Task: estimate the r2SCAN result for Al8 Ir1 Ni2 Pt1 W4 [Fmm2, orthorhombic].
Answer: cell volume per atom 14.2 A^3/atom

Task: estimate the r2SCAN+D3(BJ)-ATM result for C₁₆H₂₀S₂ [P1̄, triclinic].
Answer: cell volume per atom 9.2 A^3/atom

Task: estimate the GFN1-xTB (tight binding) result for Si4 Sn1 [I4₁/amd, tetragonal].
Answer: bulk modulus K 81 GPa

Task: estimate the PET-OMat-S (machine-learned potential) result for InGa5B2N8 [R3m].
Answer: lowest zone-centre optic mode frequency (negative when imaginary) 47.79 cm^-1

Q: What does PBEsol give for Ag1 Gd2 Zn1 [P4/mmm, tetragonal]?
A: The cell volume per atom is 22.8 A^3/atom.

Task: estimate the PBEsol result for Rh8Co [I4/mmm] (at 2 GPa).
Answer: net magnetic moment μ 0.16 μB per atom

Task: estimate the HSE12 result for Nb1 Pt2 [Fd3̄m, cubic].
Answer: computed VBM–CBM gap 0.00 eV

Q: What does PBEsol give for Mn6 Pd1 Ru1 [Pm3̄, cubic] (lattice fixed to that of V₆RuPd)?
A: The net magnetic moment μ is 1.50 μB per atom.

Task: estimate the AK13 result for HgGe2O5 [P-1].
Answer: electron band mass 0.30 m_0

Task: estimate the PBEsol+DMFT result for Mo1 S2 Te2 Zr1 [P3m1, trigonal].
Answer: highest long-lived on-site d-electron moment in the paramagnetic (PM) phase 0.000 μB, max. instantaneous d moment 1.801 μB and quasiparticle mass renormalization 1.015

Task: estimate the PBEsol result for Fe1 Te1 [Fm3̄m, cubic] (remark: not the ground state).
Answer: N(E) within ~0.2 eV of E_F 2.152 states/eV per atom, Fermi velocity averaged over the Fermi surface 2.253 10⁵ m/s, DOS spin polarization near E_F -77.68 % and maximum local spin moment 2.658 μB
As measured, Fe1 Te1 (P4/nmm) has an ordered moment of 2 μB (for Fe, approximate value, slight excess Fe, neutron diffraction).

Q: What does PBEsol give for TiVO4 [Pmc21] (+1.5% biaxial strain in the (001) plane)?
A: The cell volume per atom is 16.4 A^3/atom.

Task: estimate the PET-OMAD-S (machine-learned potential) result for Al7PBi2Sb4 [R3m].
Answer: elastic stiffness constant C44 23.45 GPa, polycrystalline Poisson's ratio ν (Hill average) 0.279, aggregate compressional wave velocity V_P 4.254 km s⁻¹, polycrystalline transverse sound velocity 2.354 km s⁻¹ and Debye temperature Θ_D from the average sound velocity 255.6 K

Q: What does PBEsol give for Ru5 Si4 Ta1 [P4/mmm, tetragonal]?
A: The formation energy is -0.65 eV atom⁻¹.

Q: What does rVV10 give for C₂H₈ClNOGe [P1̄, triclinic] (at p = 4.5 GPa)?
A: The directionally averaged hole effective mass (harmonic mean) is 1.981 m_0.

Task: estimate the PBEsol result for Eu1 Mg5 [C2/m, monoclinic].
Answer: net magnetic moment μ 1.22 μB per atom